Calculated properties

Calculations on a surface Ru atom (bonded to 6 Al and 4 Ru, and to Cl of the adsorbate; 0.1 Å above the adsorbate-free surface's top heavy atom; one of 2 alike) beside intact adsorbed SiH2Cl2 on pristine RuAl(110) (1.00 nm⁻² coverage) with r²SCAN ΔSCF on r²SCAN+rVV10 geometries (remark: its lab check passed, but had no case like this; at best metastable, as a reacted form is lower) yield an E_B(Ru 3d5/2) − E_B(substrate Ru 3d5/2) of 0.00 eV, a Ru 3d5/2 initial-state shift vs. the substrate line of 0.12 eV and a core-hole screening contribution to the Ru 3d5/2 BE shift relative to the substrate signal of -0.12 eV.